First-principles data

interstitial H near the interface of amorphous Al2O3 on monolayer WSe2 (4.8 Å into the amorphous Al2O3 from interface 1, bonded to 1 O at charge +1, bonded to 2 Al at charge -1) was studied in HSE06+D3(BJ) (remark: one site in one model; includes a wider rearrangement of the stack; its depth differs with its charge; this method missed its lab check), where its (+1/-1) charge transition level above the VBM of monolayer WSe2 equals 1.56 eV, its depth of the (+1/-1) trap level below the conduction band edge of monolayer WSe2 equals 0.19 eV, its Fermi level above the amorphous Al2O3 VBM at which charge states +1 and -1 have equal formation energy equals 3.88 eV and its E_CBM(a-Al2O3) − ε(+1/-1) equals 1.55 eV. Within HISS, a Ga dangling bond (backed by three N) near the interface of SiO2 on GaN(1-100) (0.7 Å into the GaN from interface 2, total charge 0, reaction: Ga• + H2O → Ga-OH + H) (remark: one path at one site in one model; the end was held apart, and is no minimum; not checked against measurements) is found to have a final-state energy on the reaction path, measured from the unreacted neutral dangling bond and isolated H2O of 1.52 eV. The band of the Zr-O stretch of O bonded to Hf and Zr (mixed with the Hf-O stretch of O bonded to Hf and Zr; one mode per cell) at the reacting site after the step Hf-O-H* + ZrCl4 → Hf-O-ZrCl3* + HCl (earlier: HfCl4 binds at O-H and loses Cl as HCl, then H2O replaces the grafted group's Cl with OH, releasing HCl (three times)) on alpha-cristobalite SiO2 (101) surface carrying 4.9 × 10¹⁴ single silanols/cm² (1.6 nm² per periodic cell) was studied in r²SCAN+rVV10 (remark: the product may have lower forms; less sure, as it couples to atoms that were held), where its relative contribution of the named vibration to the band equals 36 %. ZrCl4 on zinc-blende ZnS(110) with one H2S per top Zn, two thirds molecular and one third as SH + H (0.82 intact molecules per nm²) was studied in r²SCAN+rVV10 (remark: at best metastable, as a reacted form is lower in r2SCAN+rVV10), where its surface deformation energy equals 0.16 eV, its adsorbate distortion energy equals 0.39 eV, its interaction term of the adsorption energy, with adsorbate and surface in their deformed geometries equals -1.51 eV, its nonlocal dispersion contribution to the adsorption energy equals -0.37 eV, its ZPE change on adsorption equals 0.02 eV and its highest harmonic ν̃ of the adsorbate equals 395 cm⁻¹. substitutional Cu at the Al site of the Σ5 (210)[001] symmetric tilt grain boundary in CsCl-type NiAl (area per solute atom of 0.73 nm²) was studied in r2SCAN (remark: not checked against measurements; the host has moments that may be an artifact), where its Rice-Wang change in work of separation per solute atom, solute left in its as-cleaved position (negative if embrittling) equals 0.35 eV, its change in the Griffith work of interfacial separation due to the solute (solute left at the site where cleavage finds it) equals 0.08 J/m2 and its free-surface segregation energy ΔE_seg^FS in NiAl, relative to the solute on a substitutional bulk site, with the solute where cleavage leaves it (negative = segregation favored) equals 0.22 eV. Cu at an interstitial site (Cu_i) in monoclinic BiSbTe3 [P2/m] (ordered alloy) was studied in DD-RSH-CAM, where its dNN(Cu–Te) at q = +1 equals 2.61 Å. Within ωB97M-V//r²SCAN+rVV10, the etch step *OH + *OH → *O + H2O(g) (H2O forming from OH and a neighbouring OH; once the site has reacted with 2 HF) on uncovered monoclinic HfO2 (-111) (1.31 nm² slab cell) (remark: not checked against measurements; a better way to the gas may need less; a higher saddle may lie on the way; other bonds change too; the initial surface may have a lower form; the reference surface relaxed to a lower form; the saddle covers only a later part of the step) is found to have an overall barrier including desorption (largest rise from any state to a later one) of 3.20 eV. Within r2SCAN, a Na-for-Ta substitution (NaTa) in hexagonal tantalum nitride TaN [P-6m2] (chemical-potential range limited by precipitation of the pure elements or by vacancies forming spontaneously, without other compounds as competing phases) (remark: not checked against measurements; a structure wasn't relaxed in its final electronic state) is found to have a dissolution energy of Na from bulk Na (Ta-rich) of 3.68 eV and a dissolution energy of Na from bulk Na (N-rich) of 1.03 eV. an O vacancy near the interface of HfO2 on Si(001) (2.7 Å into the amorphous HfO2 from interface 1, the upper (001) face of Si against HfO2, total charge 0, reaction: the O vacancy + H2 → 2 H on its cations) was studied in RPBE (remark: one path at one site in one model; the start was held apart, and is no minimum; the H2 is bound to the site; not checked against measurements), where its reaction energy equals -1.94 eV. Within optB88-vdW//rev-vdW-DF2, CH3CH(CH3)OH* → CH3CH(CH2)OH* + H* on Ru(0001) precovered with 2.0 CH2CHCHCH2/nm² (slab cell with a surface area of 1.02 nm²) (remark: the same calculation in rev-vdW-DF2 missed its lab check on clean surfaces' barriers) is found to have an Ea from the adsorbed reactant of 0.89 eV and a transition-state energy relative to that on the clean surface, both referenced to the gas phase of 0.31 eV. the Ar atom at the Cu/Ta2N coincidence interface with Cu(111) parallel to Ta-terminated trigonal Ta2N(0001) (Γ = 1/0.72 atoms/nm², 13:9 interface supercell, twisted by 13.9°, Ta2N lattice strained -1.2% and -1.2%) was studied in r2SCAN (remark: not checked against measurements; an idealized interface, with no sites tried inside the Ta2N; the conductor would break within itself first), where its ΔE_seg^s, bulk Cu substitutional site → Ta2N fracture surface (negative if segregation is favored) equals -6.03 eV. Within HSE06 band edges on the r²SCAN+rVV10 line-up, a short-circuited VN(001)/PbZr0.5Ti0.5O3(001)/VN(001) heterostructure with PbZr0.5Ti0.5O3 in the tetragonal P4mm phase (17 cation planes thick, ending in PbO, ordered alloy, rock-salt VN strained to fit the film, abrupt single-domain model) (remark: this method missed its lab check; carriers spilled into the film in r2SCAN+rVV10, so barriers and fields reflect a pinned band edge, not the interface) is found to have an EC − EF at the interface that the polarisation points away from of 0.12 eV, a Schottky barrier for electrons ΦBn (P toward the contact) of 0.88 eV, a hole injection barrier at the electrode from which the polarization points away of 3.41 eV and a hole SBH at the interface on the head side of the polarization vector of 2.65 eV. A pair made of an As-for-N substitution and a Mg-for-Ga substitution (AsN–MgGa) in wurtzite GaN (charge 0, spin 1/2, about C3v symmetry, nucleus: Ga with 3 N at 1.92 to 1.94 Å and 1 As at 2.29 Å, 2.29 Å from the atom with the most spin, mean of 3 alike) was studied in PBEsol on HSE06 geometries (remark: the isotropic part lacks core polarization), where its isotropic hyperfine parameter a(⁶⁹Ga) equals -23.5 MHz and its ⁶⁹Ga anisotropic hyperfine parameter b (A∥ = a + 2b) equals 4.33 MHz. Within r2SCAN, a periodically ordered alloy containing 1 Rh_Mo per 16 Mo lattice sites in Mo [Im-3m] (neutral Mo15Rh supercell, space group Pm-3m, uniaxial tension along [100], transverse stresses relaxed) is found to have a true stress σ at a tensile strain of 12.5% of 25.0 GPa, a true stress σ at a tensile strain of 13.8% of 24.3 GPa and a true stress σ at a tensile strain of 15% of 23.6 GPa. migration of H atoms along the symmetric Σ7 [-111] tilt grain boundary on the (321) plane in fcc Ir was studied in PBEsol (remark: the same calculation in r2SCAN missed its lab check), where its E_seg relative to the most stable bulk Ir site (negative = bound) equals -0.71 eV. Within r2SCAN, an In atom (bonded to 5 O; 2.57 Å from the defect) at interstitial H (charge +1; as a hydroxyl; nearest metals Zn at 2.4 Å, In at 2.6 Å, In at 2.8 Å, In at 2.9 Å and In at 3.0 Å) in amorphous In-Zn mixed oxide with a molar In-to-Zn ratio of 2:1 (remark: such values missed their lab check, which had only other elements; a learned potential made the glass; the structure isn't a minimum in HSE06) is found to have a ¹¹⁵In NQCC (C_Q) of -46 MHz and a ηQ of 0.80. Sc,P-codoped polar orthorhombic Hf0.5Zr0.5O2 (Pca2₁) with 6.25% Sc and 6.25% P on the cation sites (fully relaxed Hf14Zr14Sc2P2O64 supercell, one special quasi-random structure) was studied in r²SCAN+rVV10 (remark: not checked against measurements; uncertain, as one strain is very soft), where its Hill average of the bulk modulus, KH equals 199 GPa and its G_VRH equals 93 GPa. a Co monomer on Ni(100) was studied in RPBE (remark: the same calculation in r2SCAN+rVV10 missed its lab check on barriers), where its activation energy for adatom hopping along the easiest direction equals 0.746 eV and its surface exchange barrier equals 0.981 eV. One He atom in amorphous SiOₓ with x = 1.5 (modelled as Si44O66) (at one cell's lowest site, centred 3.02 Å from the nearest atom of the undisturbed glass, closest contact He to O 3.03 Å, at rest) was studied in r²SCAN+rVV10 (remark: the glass is a bond-switching model), where its harmonic vibrational frequency of the guest's highest mode with the glass atoms frozen equals 140 cm⁻¹, its 2nd highest harmonic frequency of the guest (host atoms fixed) equals 100 cm⁻¹ and its 3rd highest harmonic frequency of the guest (host atoms fixed) equals 80 cm⁻¹. Within r2SCAN, an O atom (bonded to 2 In and 2 Zn at 1.98 to 2.27 Å) in amorphous In-Zn mixed oxide with a molar In-to-Zn ratio of 1:1 (pristine structure from quench run 5) (remark: such values missed their lab check; a learned potential made the glass) is found to have a ¹⁷O quadrupolar coupling constant C_Q of -2.01 MHz and a ηQ of 0.87. Within HSE06 on r²SCAN+rVV10 geometries, Sc,W-codoped polar orthorhombic HfO2 (Pca2₁) with 12.5% Sc and 6.25% W on the cation sites (zero stress, single Hf26Sc4W2O64 SQS cell, homogeneous polarization switching with polar and spacer layers interchanged) (remark: not checked against measurements; may be too low, as this method's own top may lie elsewhere; another path to the same state is lower) is found to have an activation barrier for ferroelectric switching of 13.3 meV per formula unit. Within r2SCAN, Ga at the Mo/β-Si3N4 coincidence phase boundary, (110) plane of Mo against (0001) plane of β-Si3N4 (solute on an Mo site 1.1 Å from the interface, one per 1.05 nm², 15:2 cell match, 19.5° rotation, Si3N4 strain 3.6% and 1.5%) (remark: not checked against measurements; an idealized interface, with no sites tried inside the Si3N4) is found to have an energy of the segregated solute minus that of the solute on a substitutional site in bulk Mo of -0.48 eV. Within transition-state theory on HSE06-D3(BJ)//r²SCAN+rVV10, the reaction ZnEt2 → ZnEt* + Et* (dissociative adsorption) on clean (-111) face of m-ZrO2 (A_cell = 1.33 nm²) (remark: r2SCAN+rVV10 missed its lab check on barriers; a lower path may exist; the saddle may be that of another motion) is found to have a log10(kf/s⁻¹) at 100 °C starting from the adsorbed pre-reaction complex of 4.3, a log10(kf/s⁻¹) at 200 °C starting from the adsorbed pre-reaction complex of 6.2, a log10(kf/s⁻¹) at 300 °C starting from the adsorbed pre-reaction complex of 7.4 and a log10(kf/s⁻¹) at 400 °C starting from the adsorbed pre-reaction complex of 8.2. Within HSE06, Ir at an interstitial site (Ir_i) in α-Al2O3 [R-3c] (q = +2, S = 1/2, approximately Ci symmetry) is found to have a total net spin on aluminum atoms of 0.00 electrons, a total net spin on iridium atoms of 0.66 electrons and a total net spin on oxygen atoms of 0.34 electrons. An O atom (bonded to 2 In and 1 Ga; 3.17 Å from the defect) at an O vacancy (charge 0; the missing O was bonded to 1 In, 2 Ga and 1 Zn; nearest metals In at 1.6 Å, Ga at 1.7 Å, Ga at 2.3 Å, Zn at 2.8 Å and Ga at 3.4 Å) in amorphous multicomponent oxide with In, Ga and Zn cations in a mole ratio of 2:3:1 was studied in r2SCAN (remark: such values missed their lab check; a learned potential made the glass; the sign means little, as η is near 1), where its ¹⁷O quadrupolar coupling constant C_Q equals 1.85 MHz and its ηQ equals 0.93. Within ωB97M-V/SMD//B3LYP-D4 with no outer waters, [La(C4H3O6)(H2O)6](aq) (tricapped trigonal prismatic, singlet, ligand bound by 1 alcohol O, 1 alcohol OH and 1 carboxyl O, protonated at coordinated alcohol O; ligand, in any protonation state: L-tartrate) is found to have a q_IAO(La) of 1.62 e, a net IAO charge of the L-tartrate ligand of -2.28 e, a mean IAO fragment charge per aquo ligand of 0.11 e and a charge of the most positive hydrogen atom in the intrinsic atomic orbital basis of 0.425 e. A Zn atom (bonded to 4 O at 1.90 to 2.03 Å) (the 3rd highest in coupling of 4 such) in amorphous In-Zn oxide (In:Zn = 1:3) (defect-free, quenched sample 5) was studied in HSE06 on r²SCAN geometries (remark: such values missed their lab check; a learned potential made the glass; the sign means little, as η is near 1), where its ⁶⁷Zn quadrupole coupling C_Q (eQV_zz/h) equals -23.2 MHz. Within PBE0-D3(BJ) on r²SCAN+rVV10 geometries, one HF molecule in GeSe2 in the amorphous state (lowest-energy site in one cell, centered 2.66 Å from the nearest atom of the pristine glass, shortest contact H–Se 2.13 Å) (remark: not checked against measurements; a learned potential made the glass) is found to have an energy of solution from the gas phase (negative if energetically favourable) of -0.33 eV. Within TASK on r²SCAN+rVV10 geometries, 2H-WSe2 (P63/mmc) with Ti on 12.5% of the W sites (2.0×10²¹ cm⁻³) (bulk layered crystal, periodic array of neutral dopants, at the undoped r2SCAN+rVV10 lattice, no spin-orbit coupling) (remark: not checked against measurements; its carriers are neither clearly free nor bound; the valence band edge is ill-defined) is found to have an energy shift upon doping of the lowest component of the split valence band maximum of -0.590 eV, a lowest-sublevel spectral weight of the split valence band edge Ev of 17 %, a dopant-induced energy shift of the second-lowest-lying state split from the valence-band edge of 0.408 eV and a spectral weight w of the second-lowest-lying state split from the VB edge of 80 %. Within r2SCAN, dissolved Li in OsAl [Pm-3m] (rich limits set by the pure elements or spontaneous vacancies, ignoring other compounds) (remark: this method missed its lab check; this route is in doubt) is found to have a Q (V_Os mechanism, equilibrium, Os-rich, from the most stable site) of 4.11 eV, an activation energy for Al-vacancy-mediated diffusion at equilibrium under Os-rich conditions, referenced to the most stable site of 6.48 eV, an activation energy for Os-vacancy-mediated diffusion at equilibrium under Al-rich conditions, referenced to the most stable site of 3.22 eV and a Q (V_Al mechanism, equilibrium, Al-rich, from the most stable site) of 9.14 eV. Within HSE06, a Cr-for-Sn substitution (CrSn) in rutile SnO2 [P4_2/mnm] (charge -1, spin 3/2, about D2h symmetry, nucleus: Sn with 6 O at 2.04 to 2.09 Å, 3.15 Å from the atom with the most spin, mean of 2 alike) (remark: the isotropic part lacks core polarization) is found to have a principal ¹¹⁹Sn hyperfine coupling constant of smallest magnitude of -106 MHz, an A(¹¹⁹Sn) principal value (middle in magnitude) of -107 MHz and a tin-119 hyperfine tensor eigenvalue with the largest absolute value of -113 MHz. Within RPBE at r²SCAN's lattice, a vacancy of O next to interstitial H in ZrSiO4 [I41/amd] (charge +1, Cs symmetry, local vibrational mode: the 2nd highest of 2, a bend or wag of H across its bond to Si, in a phonon gap) (remark: its lab check passed, but had no case like this; the H fills the vacancy) is found to have a harmonic frequency ω of 745 cm⁻¹.